Calculated properties

porous OSG low-k dielectric (SiCOH) with Si:CH3 = 3:2 (represented by Si<sub>27</sub>C<sub>18</sub>O<sub>45</sub>H<sub>54</sub>), reaction Si-CH3 + HBr → Si-Br + CH4 of one molecule with one Si-CH3 bond, at one 1.84 Å Si–C linkage selected for a low-energy final state, target Si bonded to 3 O and 1 C, leaving C to 3 H and 1 Si, with Si–C–X angles of 110°, 111° and 111°
functional: transition-state theory on r2SCAN+rVV10
remark: not checked against measurements; the glass is a bond-switching model; may be several orders of magnitude too high; no tunnelling or back reaction
log10 of the reaction rate constant k in s⁻¹ at 25 °C, starting from the molecular precursor state beside the bond: -17.4
log10 of the reaction rate per bond in s⁻¹ at 25 °C, in equilibrium with the gas at 1 bar: -20.7